Si nitride Si-N scission by H₃PO₄ (Si(OH)₃-NHSi(NH₂)₃ cluster, aqueous phase), 3 added explicit waters, c(etchant) = 1 mol/L, along the associative path / r²SCAN-D4/SMD//B3LYP-D4 (remark: this method missed its lab check; ωB97M-V's Si-N barriers are far below those from measured etch rates) / maximum Gibbs energy rise from the reactants or any minimum to a later transition state at 25 °C 59.0 kJ mol⁻¹ / log₁₀(k_TST/s⁻¹) per bond (25 °C, [etchant] = 1 M) 2.5
SiH2Cl2 adsorbed on Si-terminated PtSi(011) (axes b < a < c) precovered with 4.4 PF3 per nm², 1.58 nm² cell / rev-vdW-DF2 (remark: the layer has a lower arrangement that the search missed; the search may have missed a lower arrangement of the layer) / intramolecular Cl–Si bond length of the adsorbed species 2.06 angstrom / intramolecular Si–H bond length of the adsorbed species 1.48 angstrom